Computed values

1. wurtzite InN (P63mc), Ga substituting for In, 1 in 18: LDA (remark: doubtful: it includes the strain energy of another functional's geometry) energy of substitution -0.91 eV